{"formula": "gaseous Ti(NMe2)3(NC4H8)", "case": "NC4H8: pyrrolidino", "xc": "PBE0-D3(BJ)", "Ti-N bond distance, center to ligand [Å]": 1.902, "q_IAO of the central Ti [e]": 1.33, "Bader charge of the central Ti atom [e]": 2.12}